Computed values

At the r²SCAN level, Ni3In2 (No. 166) shows a ρ_calc of 8.93 g/cc, an energy relative to the most stable decomposition products of 29 meV per atom, an E_coh of 3.90 eV per atom and a DOS(EF) of 0.47 per eV per atom.

According to r²SCAN+U, TlFeF4 (No. 127) has a ρ_calc of 6.06 g/cc and an energy relative to the most stable decomposition products of 12 meV per atom.